Computed values

At the r2SCAN+rVV10 level, a free-standing (011) slab of monoclinic (P21/c) Hf0.5Zr0.5O2 with 16 cation layers (Hf planes alternating with Zr planes, no capping or adsorbates) (remark: not checked against measurements; the k-mesh can miss a band edge) shows an electron affinity (EA) from the bulk conduction band minimum, higher-vacuum-level face of 2.06 eV and an E_vac − E_CBM(bulk) at the face with the lower vacuum level of 2.02 eV.